Simulation summary

- As2Mg2Sr in P-3m1: BEEF-vdW enthalpy of formation -1.0 eV/atom
- CoNi2Cu in R-3m: DFT-r2SCAN enthalpy of formation 0.0 eV/atom
- Ir3RhSr2 in R-3m: DFT (LDA) (remark: doubtful: it includes the strain energy of another functional's geometry) enthalpy of formation -0.2 eV/atom
- Nb4Co3Ni3Al2 in Pm: DFT-PBEsol enthalpy of formation -0.4 eV/atom
- W2S2SeTe in Cm, sheet, 1 layer: MS-B86bl (remark: doubtful: it includes the strain energy of another functional's geometry) enthalpy of formation -0.5 eV/atom
- ordered LuCuCoAs1.5P0.5 in C2: SevenNet-l3i5 (machine-learned potential) enthalpy of formation -0.6 eV/atom
- Al5MoRu6 in Immm: DFT-PBEsol enthalpy of formation -0.6 eV/atom
- AuSn3Ta12 in Fm-3: DFT-HSE06 enthalpy of formation -0.1 eV/atom